First-principles data

We ran harmonic transition-state theory on rev-vdW-DF2 on the loss of one H atom from adsorbed Si2H6 to the Rh(111) surface, leaving SiH3SiH2* and H*, at a chlorine precoverage of 4.0 atoms per nm² (slab cell with a surface area of 1.01 nm²) (remark: this method missed its lab check on clean surfaces' barriers; any barrier to entering the layer is left out; the saddle is mainly another motion than the bond's breaking) and found that its log10 of the reactive sticking coefficient at 300 °C, neglecting site blocking by the layer is 0.0.
We ran harmonic transition-state theory on RPBE//rev-vdW-DF2 on the reaction Ir(acac)3* → Ir(CH3C(O)CC(CH3)O)(acac)2* + H* on Ir(111) precovered with 15.5 Si per nm² (1.61 nm² cell, acac: acetylacetonate) and found that its log10 of the fraction of gas-phase collisions with the surface that lead to reaction at 300 °C is -33.6.
When the reaction Ru(PhEt)(chd)* → Ru(PhEt)* + chd* on Ru(0001) precovered with 1.3 PhEt per nm² (1.59 nm² cell, PhEt: ethylbenzene, chd: 1,3-cyclohexadiene) is calculated with harmonic transition-state theory on rev-vdW-DF2 (remark: this method missed its lab check on clean surfaces' barriers; the path may rise further; any barrier to entering the layer is left out; only an estimate, as no saddle converged; may be too fast, as any rise to the separated fragments isn't counted), the log10 of the reactive sticking coefficient at 300 °C, neglecting site blocking by the layer is -1.7.
We ran harmonic transition-state theory on rev-vdW-DF2 on the reaction SiH2Cl2* → SiH2Cl* + Cl* on Si-terminated CoSi2(111) precovered with 6.3 CH2CHCH2 per nm² (slab cell with a surface area of 1.12 nm²) (remark: this method missed its lab check on clean surfaces' barriers; the layer rearranges into a higher form than its reference, and a lower one may exist; the search may have missed a lower arrangement of the layer; only an estimate, as no saddle converged) and found that its log10 of the reactive sticking coefficient at 300 °C, neglecting site blocking by the layer is -62.1.
We ran harmonic transition-state theory on optB88-vdW//rev-vdW-DF2 on Al(CH3)3* → Al(CH3)2* + CH3* on Al-terminated θ-CuAl2(001) with 21.9 preadsorbed Cu atoms per nm² (slab cell with a surface area of 1.46 nm²) (remark: the same calculation in rev-vdW-DF2 missed its lab check on clean surfaces' barriers; the layer has a lower arrangement that the search missed; the barrier may be too high, as the path starts above the reactants' lowest state; the surface itself rearranges; counts from the reactant's rearranged layer; the top may be too high, as its layer is in a higher form than the reactant's; the layer is metastable) and found that its log10 of the fraction of gas-phase collisions with the surface that lead to reaction at 300 °C is 0.0.
We ran harmonic transition-state theory on rev-vdW-DF2 on the reaction Mo(CH2CHCH2)Cp(CO)2* → MoCp(CO)2* + CH2CHCH2* on Mo(110) precovered with 1.7 CH2CHCH2 per nm² (1.75 nm² cell) (remark: this method missed its lab check on clean surfaces' barriers; may be too fast, as any rise to the separated fragments isn't counted) and found that its log10 of the reactive sticking coefficient at 300 °C, neglecting site blocking by the layer is 0.0.
When the reaction C6H6* → cyclo[CCHCHCHCHCH]* + H* on Si-terminated C54-TiSi2(111) precovered with 18.4 Si per nm² (slab cell with a surface area of 1.36 nm²) is calculated with harmonic transition-state theory on rev-vdW-DF2 (remark: this method missed its lab check on clean surfaces' barriers; the surface itself rearranges; the layer rearranges into a lower form than its reference; the layer is metastable; only an estimate, as no saddle converged), the log10 of the fraction of gas-phase collisions with the surface that lead to reaction at 300 °C is -1.4.
We ran harmonic transition-state theory on r2SCAN+rVV10//rev-vdW-DF2 on bond scission in adsorbed C2H2 to give 2 CH* on the Si/Ti-terminated surface of Ti5Si3(0001) (remark: the same calculation in rev-vdW-DF2 missed its lab check on barriers; the saddle has no imaginary mode on a rigid slab; run without spin, with rev-vdW-DF2's change with spin added; the program warned about an electronic state; the barrier may be too low, as DFT didn't follow the whole path) and found that its log10 of the fraction of gas-phase collisions with the surface that lead to reaction at 300 °C is 0.0.
We ran harmonic transition-state theory on r2SCAN+rVV10//rev-vdW-DF2 on the reaction Si3H8* → SiH3SiH2SiH2* + H* on Si-terminated tetragonal MoSi2(112) precovered with 16.9 Si per nm² (1.24 nm² cell) (remark: the same calculation in rev-vdW-DF2 missed its lab check on clean surfaces' barriers; the layer has a lower arrangement that the search missed; the surface itself rearranges; counts from the reactant's rearranged layer) and found that its log10 of the fraction of gas-phase collisions with the surface that lead to reaction at 300 °C is -4.2.
When CH4* → CH3* + H* on Hf/N-terminated HfN(100) is calculated with harmonic transition-state theory on RPBE//rev-vdW-DF2, the log10 of the fraction of gas-phase collisions with the surface that lead to reaction at 300 °C is -14.7.
We ran harmonic transition-state theory on RPBE//rev-vdW-DF2 on AlH3* → AlH2* + H* on Al/Ir-terminated IrAl(110) and found that its log10 of the fraction of gas-phase collisions with the surface that lead to reaction at 300 °C is 0.0.
We ran harmonic transition-state theory on optB88-vdW//rev-vdW-DF2 on the reaction Ni(acac)2* → Ni(CH3C(O)CC(CH3)O)(acac)* + H* on Al/Ni-terminated NiAl(110) precovered with 2.4 CH3 per nm² (1.64 nm² cell, acac: acetylacetonate) (remark: the same calculation in rev-vdW-DF2 missed its lab check on clean surfaces' barriers; any barrier to entering the layer is left out; may be too fast, as any rise to the separated fragments isn't counted) and found that its log10 of the reactive sticking coefficient at 300 °C, neglecting site blocking by the layer is -6.0.
We ran harmonic transition-state theory on rev-vdW-DF2 on the reaction Al(CH3)2Cl* → Al(CH3)Cl* + CH3* on Al/Co-terminated CoAl(110) precovered with 1.9 (EtCp) per nm² (slab cell with a surface area of 1.6 nm²) (remark: this method missed its lab check on clean surfaces' barriers; may be too fast, as any rise to the separated fragments isn't counted) and found that its log10 of the reactive sticking coefficient at 300 °C, neglecting site blocking by the layer is 0.0.
When AlH2I* → AlHI* + H* on Al/Rh-terminated RhAl(110) is calculated with harmonic transition-state theory on rev-vdW-DF2 (remark: this method missed its lab check on barriers), the log10 of the fraction of gas-phase collisions with the surface that lead to reaction at 300 °C is 0.0.